A V_Zn× center in ZnCu7 in #225 (32 atoms/cell) was studied in HSE06 hybrid DFT, where its N(E) within ~0.4 eV of E_F equals 0.241 states/eV per atom.
Within r2SCAN meta-GGA, a V_Ge× center in InNaGe in #216 (24 atoms/cell) is found to have a N(E) within ~0.4 eV of E_F of 0.131 states/eV per atom.
A Na_Al center in CuAl2O4 (copper aluminate) in #141 (1/8 substitution) was studied in GGA-PBEsol, where its N(E) within ~0.4 eV of E_F equals 0.455 states/eV per atom, its spin polarization near the Fermi level equals -60.34 %, its total spin magnetic moment of the cell equals 5.998 μB and its largest on-site spin moment equals 0.732 μB.
Within HSE12s, a Ta_Nb center in D022 Pd3Nb in #139 (1/9 substitution) is found to have a N(E) within ~0.4 eV of E_F of 0.364 states/eV per atom.
A neutral In vacancy (site 2 of 4) in In7As5Sb2 in Immm (28-atom cell) was studied in GGA-PBEsol, where its N(E) within ~0.4 eV of E_F equals 0.562 states/eV per atom.
Within r2SCAN meta-GGA, a Mg_Au× center in Au2Mg4Ca in #136 (28 atoms/cell) is found to have a N(E) within ~0.4 eV of E_F of 0.398 states/eV per atom.
Within TASK, SnFe2Sr3O9 in #147 is found to have a N(E) within ~0.4 eV of E_F of 0.139 states/eV per atom, a spin polarization near the Fermi level of 42.52 % and a largest on-site spin moment of 3.631 μB.
Within OFR2, a Sc_Ru× center in Ru3Sc3Ge2Si in #189 (27 atoms/cell) is found to have a N(E) within ~0.4 eV of E_F of 0.401 states/eV per atom.
Ti substituting for Hf in HfTaN2 in P-3m1 (1 in 9) was studied in r2SCAN+SOC, where its N(E) within ~0.4 eV of E_F equals 0.428 states/eV per atom.
Ti3Ni3Ge2Si in P-62m was studied in GGA-PBEsol, where its N(E) within ~0.4 eV of E_F equals 0.713 states/eV per atom.
A Ti_Cr center (next to 2 Br and 4 Te) in a sheet of Cr2Te2BrI (1/12 substitution) was studied in GGA-PBEsol, where its N(E) within ~0.4 eV of E_F equals 0.307 states/eV per atom, its spin polarization near the Fermi level equals 72.62 %, its total spin magnetic moment of the cell equals 34.23 μB and its largest on-site spin moment equals 3.084 μB.
Within HSEsol, Y3Sc3C2 in C2 is found to have a N(E) within ~0.4 eV of E_F of 0.756 states/eV per atom and an Y3C–Sc3C mixing energy (Immm endmembers as reference) of 33.31 meV per atom.